Calculated properties

Compound  Space group  Theory  K_0 [GPa]
Sn6SiO8  F-43m  rVV10  41
Sc4CuRuAg4  Cmmm  HSE  101